Simulation summary

Pt3Au2Cu (P-3m1) (-1.5% uniaxial strain along [1-100]) was studied in SevenNet-l3i5 (machine-learned potential), where its atomic volume equals 15.8 A^3/atom.